Computed values

At the LAK on r2SCAN geometries level, an In atom (bonded to 5 O; 3.63 Å from the defect) at interstitial H (charge -1; as a hydroxyl; nearest metals Zn at 2.5 Å, Zn at 2.5 Å, Zn at 3.2 Å, Ga at 3.6 Å and In at 3.6 Å) in amorphous InGaZnO4 of low density (4.75 g/cm³) (remark: such values missed their lab check, which had only other elements; a learned potential made the glass; metals trap two of the electrons, and in HSE06 such forms are almost never as stable as charge +1) shows an indium-115 quadrupolar coupling C_Q of 360 MHz.
According to r2SCAN, an In atom (bonded to 5 O; 2.72 Å from the defect) at interstitial H (charge -1; as a hydroxyl; nearest metals In at 2.5 Å, In at 2.7 Å, In at 2.7 Å, In at 2.7 Å and In at 2.8 Å) in amorphous indium-gallium oxide (3:1 In:Ga) (remark: such values missed their lab check, which had only other elements; a learned potential made the glass; it may ionize in a larger cell; metals trap two of the electrons, and in HSE06 such forms are almost never as stable as charge +1) has an indium-115 quadrupolar coupling C_Q of 277 MHz and an asymmetry parameter η of the electric field gradient tensor of 0.57.
At the HSE06 on r2SCAN geometries level, an In atom (bonded to 5 O at 2.09 to 2.20 Å) in In-Ga-Zn oxide (amorphous, 2:1:1 metal atomic ratio) (defect-free, quenched sample 5) (remark: such values missed their lab check, which had only other elements; a learned potential made the glass) shows an indium-115 quadrupolar coupling C_Q of 166 MHz.
According to HSE06 on r2SCAN geometries, an In atom (bonded to 6 O; to 5 O without the defect; 2.65 Å from the defect) at interstitial H (charge -1; as a hydroxyl; nearest metals In at 2.6 Å, In at 2.6 Å, In at 2.8 Å, In at 2.9 Å and In at 3.0 Å) in amorphous In2O3 (remark: such values missed their lab check, which had only other elements; a learned potential made the glass; it may ionize in a larger cell; metals trap two of the electrons, and in HSE06 such forms are almost never as stable as charge +1; includes a lasting rearrangement of the glass) has an indium-115 quadrupolar coupling C_Q of -310 MHz.